First-principles data

r²SCAN predicts that neutral interstitial iron (Feᵢ) in BaOsFeO₆ (P312, No. 149) (27-atom cell, from the pure elements) (remark: doubtful: the reference from which the result counts may be unsound) has a formation energy of -0.9 eV. HSE gives Ca₃PdIn₃Sn₂(10-10) surface (P-62m, No. 189) (19.6 Å film) a calculated band gap of 0.0 eV.